Simulation summary

sodium ferrite (NaFeO2) in #166 by DFT-LDA -> density of states within about 0.2 eV of the Fermi level 0.867 states/eV per atom, mean Fermi velocity 0.515 10⁵ m/s, spin polarisation near the Fermi level -100 %, largest spin moment on one atom 0.848 μB; vs experimental value: NaFeO2 (β, Pna21): ordered moment 4.2 μB (for Fe, 290 K)
Ag1 As1 Cl1 In1 in #156, ε_biax = -1% in the (0001) plane by PET-MAD-S 1.6 (machine-learned potential) -> lowest optical phonon at the zone centre (negative if imaginary) 23.68 cm⁻¹
Co1 Ni3 Si2 in #11, ε_biax = +2.4% in the (001) plane by DFT (PBEsol) (remark: doubtful) -> energy relative to the unstrained cell 12.07 meV/atom
GeC7 in P-43m by DFT (PBEsol) -> volume 7 Å³/atom